Computed values

rev-vdW-DF2//r2SCAN+rVV10 predicts that Hf(NMe2)4 adsorbed on bare monoclinic HfO2(-111) (coverage 0.76 per nm², intact) (remark: not checked against measurements) has a ΔE_ads (negative means binding) of -3.16 eV.

PBEsol (partly with r2SCAN force constants) + T-matrix and Boltzmann transport gives the Gd_C defect in zinc blende SiC (charge +3, Gd relaxed off the site, no free-carrier scattering, 1e20 defects/cm³, 300 K, relaxation-time approximation) (remark: the same calculation in r2SCAN missed its lab check on dopants that give free carriers; the defect's scattering is probably a little low; may not be converged in the phonon mesh; from a small supercell, whose images affect the defect strongly) a frequency below which phonons carry 50% of the heat of 3.2 THz and a phonon MFP at 50% thermal conductivity accumulation of 130 nm.

HSE06 on r2SCAN geometries predicts that an H atom (neighbours Ga at 1.68 Å (which has 4 O), Ga at 1.68 Å (4 O); nearest O at 2.39 and 2.55 Å) at an O vacancy holding one H (charge 0; as H on metal; the missing O was bonded to 3 Ga; nearest metals Ga at 1.5 Å, Ga at 2.0 Å, Ga at 2.7 Å, Zn at 2.8 Å and Zn at 3.4 Å) in amorphous oxide of Ga and Zn in the atomic ratio 2:1 (remark: a learned potential made the glass; this form is never the stable one in HSE06) has a N_s↑ − N_s↓ in the atom's PAW sphere of 0.001 electrons.

HSE06 on r2SCAN geometries gives the metal atom (of those within 4 Å) whose 1s level changes most at interstitial H (charge +1) in amorphous-phase InGaZnO4 (remark: such values missed their lab check; a learned potential made the glass; some sites include a lasting rearrangement of the glass) a mean abs(C_Q) of ⁷¹Ga for 25 sites with Ga as that atom of 18.1 MHz, a lowest gallium-71 quadrupolar coupling magnitude C_Q across 25 sites where the atom is gallium of 9.4 MHz, a highest gallium-71 quadrupolar coupling magnitude C_Q across 25 sites where the atom is gallium of 31.1 MHz, a ⁷¹Ga NMR C_Q magnitude spread (1σ, 25 sites where that atom is Ga) of 5.4 MHz, a size of the quadrupole coupling C_Q of ⁷¹Ga (mean over the 17 sites where it's bonded to 4 O) of 18.2 MHz and a size of the quadrupole coupling C_Q of ⁷¹Ga (mean over the 8 sites where it's bonded to 5 O) of 17.7 MHz.

LDA gives perovskite GdScO3 ((001) film at -2% biaxial strain, space group P21/m, pseudocubic axes a ≤ b, single domain at 0 K and fixed strain) (remark: not checked against measurements) a mean static relative permittivity of 24.2, a static out-of-plane permittivity of 26.8, a static dielectric constant ε_0 in the a direction of 20.0, a total (electronic + ionic) dielectric constant along b of 25.9 and a c-axis static κ of 26.7.

RPBE//r2SCAN+rVV10 predicts that the reaction H* + H* → H2(g) (recombinative desorption) at two neighbouring rebonded atoms at a step's foot (Si-H and Si-H) on H-covered Si(001)-2×1 with rebonded SB steps (4.73 nm² cell) (remark: not checked against measurements) has a net reaction energy to the desorbed, separated products of 2.11 eV, a ΔE(ads. products), pre-desorption reaction energy of 2.14 eV and a desorption energy of the gaseous product of -0.03 eV.

harmonic transition-state theory on r2SCAN+rVV10//rev-vdW-DF2 gives the reaction Ru(C2H5)Cp(CO)* → RuCp(CO)* + C2H5* on Ru(10-11) (remark: the same calculation in rev-vdW-DF2 missed its lab check on barriers; a bond is so stretched that an adsorbate may be little more than its pieces; the barrier may be far too high, as the path may not begin at the reactant's lowest pose; the path may not begin at the reactant's pose) a log10 of the rate constant of the forward reaction in s⁻¹ at 200 °C of 1.5, a log10 of the rate constant of the forward reaction in s⁻¹ at 300 °C of 3.3 and a log10 of the rate constant of the forward reaction in s⁻¹ at 400 °C of 4.6.

ωB97M-V//r2SCAN+rVV10 gives the reaction AlI3* → Al vacancy + AlI3(g) at a top Al atom (originally bonded to 4 F and 2 O) on amorphous form of AlOF (in a rebuilt form of the surface, 1.39 nm² cell) (remark: not checked against measurements; a state may be metastable; one site of one small amorphous model) a ΔE_des of the etch product of 3.90 eV.